Task: estimate the r2SCAN meta-GGA result for CuRuO(AsO4) (space group P-1).
Answer: effective mass of electrons 2.00 m₀

Task: estimate the r2SCAN+U result for the cesium vanadium fluoride Cs2VF6 (space group Immm).
Answer: RMS atomic displacement (V, a axis, 298 K) 0.152 Å

Q: What does r2SCAN meta-GGA give for the actinium platinum aluminum silicide AcPtAl4Si2 (space group P4/mmm)?
A: The electric field gradient Vzz at Pt is 7.96 ×10²¹ V/m² and the Pt-site field-gradient asymmetry parameter is 0.00.

Task: estimate the r2SCAN meta-GGA result for La2Ir2Si2C (space group C2/m).
Answer: electric field gradient Vzz at Ir -6.23 ×10²¹ V/m² and Ir-site field-gradient asymmetry parameter 0.68

Task: estimate the r2SCAN+rVV10 result for the ruthenium vanadium selenide RuVSe4 (space group P1).
Answer: density of electronic states at εF 0.15 per eV per atom

Q: What does r2SCAN meta-GGA give for the lead bismuth cadmium oxide PbBi2CdO6 (space group R3)?
A: The 1D u_rms(Pb) at 0 K is 0.030 Å, the 1D u_rms(Bi) at 0 K is 0.033 Å, the 1D u_rms(Cd) at 0 K is 0.038 Å and the 1D u_rms(O) at 0 K is 0.061 Å.

Q: What does r2SCAN+SOC give for the Nb-V-Ni compound NbVNi2 (space group P4/mmm)?
A: The magnetocrystalline anisotropy K is 0.11 MJ/m³ and the magnetocrystalline anisotropy energy is 0.036 meV per magnetic atom.

Q: What does HSE06+SOC give for ordered ZnSn0.5Si0.5P2 (space group I-4)?
A: The intrinsic Scc(900 K) is 66 μV/K.

Task: estimate the r2SCAN meta-GGA result for the gallium iridium selenide GaIrSe3 (space group Pnma).
Answer: electric field gradient Vzz at Ir 8.52 ×10²¹ V/m², Ir-site field-gradient asymmetry parameter 0.24, magnitude of e²qQ/h at the Ir site 168 MHz and position of the highest-frequency peak in the iridium NQR spectrum 84.8 MHz

Q: What does r2SCAN+rVV10 give for Rb4IrSbCl12 (space group P4/mmm)?
A: The electric field gradient Vzz at Ir is -6.29 ×10²¹ V/m² and the Ir-site field-gradient asymmetry parameter is 0.00.

Task: estimate the r2SCAN meta-GGA result for 193Ir Mössbauer spectroscopy of La-Ta-Ir compound LaTa2Ir2 (space group I4/mmm).
Answer: Ir quadrupole splitting -3.06 mm/s, electric field gradient Vzz at Ir -19.8 ×10²¹ V/m² and Ir-site field-gradient asymmetry parameter 0.00

Q: What does r2SCAN with HSE06 band edges give for the point defect Al_i in ordered Ga0.25Al0.75As (space group P-43m) (in the growth that favours it most) (remark: further charges may be stable)?
A: The defect formation energy of the +1 charge state for EF at the valence band edge is 1.57 eV.

Q: What does r2SCAN meta-GGA give for CaIr2Ga2 (space group I4/mmm)?
A: The electric field gradient Vzz at Ir is 24.0 ×10²¹ V/m² and the Ir-site field-gradient asymmetry parameter is 0.00.

Q: What does r2SCAN meta-GGA give for the La-Au-Zn compound LaAuZn (space group P-6m2)?
A: The electric field gradient Vzz at Au is 44.1 ×10²¹ V/m² and the Au-site field-gradient asymmetry parameter is 0.00.

Q: What does r2SCAN meta-GGA give for the 193Ir Mössbauer spectrum of Ir4Zn (space group I4/m)?
A: The Ir quadrupole splitting is 1.24 mm/s, the electric field gradient Vzz at Ir is 7.37 ×10²¹ V/m² and the Ir-site field-gradient asymmetry parameter is 0.75.

Task: estimate the HSE06+SOC result for the InxAl1−xP (x = 0.4375)/AlP1−xSbx (x = 0.3125) heterojunction, (001) orientation, at the in-plane lattice constant of In0.5625Al0.4375P (remark: the electron barrier from the first layer into the second and hole barrier from the first layer into the second missed their lab checks).
Answer: barrier height for electrons going from In0.4375Al0.5625P to AlP0.6875Sb0.3125 -0.100 eV

Task: estimate the r2SCAN with HSE06 band edges result for Mo on As's site in TiAs2O7 (space group C2/c) (in the growth that favours it most) (remark: further charges may be stable).
Answer: energy of defect formation with the Fermi level at the gap centre -0.23 eV

Task: estimate the r2SCAN+SOC result for V2FeCoIr2Al2 (space group P-4m2).
Answer: magnetocrystalline anisotropy K -0.73 MJ/m³ and magnetocrystalline anisotropy energy -0.12 meV per magnetic atom

Task: estimate the r2SCAN+SOC result for the V-Mn-Co compound V3Mn4Co (space group P4/mmm).
Answer: magnetocrystalline anisotropy K -0.27 MJ/m³ and magnetocrystalline anisotropy energy -0.022 meV per magnetic atom

Q: What does r2SCAN meta-GGA give for 197Au Mössbauer spectroscopy of lanthanum gold nitride La4Au2N (space group I4/mmm)?
A: The Au quadrupole splitting is 4.12 mm/s, the electric field gradient Vzz at Au is 38.8 ×10²¹ V/m² and the Au-site field-gradient asymmetry parameter is 0.00.

Task: estimate the HSE06+SOC result for hole carriers in zinc indium gallium oxide Zn4InGaO7 (space group P6_3/mmc).
Answer: (PF/τ)_max (300 K) 13 ×10¹⁰ W/(m K² s), (PF/τ)_max (600 K) 25 ×10¹⁰ W/(m K² s) and (PF/τ)_max (900 K) 35 ×10¹⁰ W/(m K² s)

Task: estimate the r2SCAN+SOC result for VCoNi6 (space group Amm2).
Answer: magnetocrystalline anisotropy K 0.38 MJ/m³, magnetocrystalline anisotropy energy 0.068 meV per magnetic atom, anisotropy field 2.2 T, κ (magnetic hardness) 1.61 and upper limit of the energy product 37 kJ/m³

Task: estimate the r2SCAN+U result for the Eu-Ag compound EuAg5 (space group P6/mmm).
Answer: Curie point temperature 37 K, mean-field ordering temperature 40 K, ΘCW 40 K and magnon bandwidth 3.5 meV

Task: estimate the r2SCAN meta-GGA result for Na2Hg(SO4)2 (space group C2/c).
Answer: electric field gradient Vzz at Hg 23.0 ×10²¹ V/m² and Hg-site field-gradient asymmetry parameter 0.45

Task: estimate the r2SCAN meta-GGA result for 197Au Mössbauer spectroscopy of Ca-Au-Zn-In compound CaAu2Zn2In (space group P-3m1).
Answer: Au quadrupole splitting 2.01 mm/s, electric field gradient Vzz at Au 19.0 ×10²¹ V/m² and Au-site field-gradient asymmetry parameter 0.00

Task: estimate the r2SCAN+rVV10 shifted to the HSE06 gap result for CsTlOsCl6 (space group C2).
Answer: refractive index at 589 nm 1.41 and direct absorption coefficient at 589 nm 6.2 per μm

Q: What does r2SCAN+U give for the Eu-Ag-Bi compound EuAgBi (space group P6_3/mmc)?
A: The ΘCW is -14 K.

Task: estimate the r2SCAN meta-GGA result for the strontium gold silicide SrAuSi3 (space group I4mm).
Answer: magnitude of e²qQ/h at the Au site 82.5 MHz and position of the highest-frequency peak in the gold NQR spectrum 41.2 MHz

Task: estimate the r2SCAN meta-GGA result for CrMn2Rh (space group P4/mmm) (remark: may be wrong, to judge by measurements).
Answer: spin-wave stiffness constant D 870 meV Å² and Aex 31 pJ/m

Q: What does r2SCAN+SOC give for the Ti-Fe-Al compound TiFeAl (space group Cmcm)?
A: The magnetocrystalline anisotropy K is 0.32 MJ/m³, the magnetocrystalline anisotropy energy is 0.087 meV per magnetic atom, the anisotropy field is 2.3 T, the κ (magnetic hardness) is 1.77 and the upper limit of the energy product is 26 kJ/m³.

Q: What does r2SCAN meta-GGA give for the La-Zn compound LaZn (space group Cmcm)?
A: The electric field gradient Vzz at La is 7.36 ×10²¹ V/m², the La-site field-gradient asymmetry parameter is 0.16, the magnitude of e²qQ/h at the La site is 36.6 MHz and the position of the highest-frequency peak in the lanthanum NQR spectrum is 7.83 MHz.

Task: estimate the r2SCAN meta-GGA result for the Sr-Ni-Pt-Ga compound SrNiPtGa2 (space group P4/nmm).
Answer: electric field gradient Vzz at Pt -8.85 ×10²¹ V/m² and Pt-site field-gradient asymmetry parameter 0.00